DFT results

Task: estimate the HSE06 on r²SCAN+rVV10 geometries result for a vacuum-separated HfO2 (001) slab containing 3 cation planes and constructed from the non-centrosymmetric orthorhombic structure (space group Pca2_1) (polar axis [001], adsorbed species: OH⁻ (positive face) and H⁺ (negative face), 1 each per 26 Å²) (remark: not checked against measurements; sensitive to the arrangement of H).
Answer: difference in vacuum energy level, positively poled face minus negatively poled face -0.26 eV and ΔIP vs. bare film (bulk VBM reference, mean of both surfaces) -0.58 eV

Q: What does r²SCAN on r²SCAN+rVV10 geometries give for a free-standing (111) film of 3 cation layers cut from polar orthorhombic (Pca21) ZrO2 (polar axis c, with 1 × (OH⁻ added on the positive face and H⁺ added on the negative face) per 46 Å² cell) (remark: not checked against measurements; sensitive to the arrangement of H)?
A: The difference in vacuum energy level, positively poled face minus negatively poled face is 0.34 eV.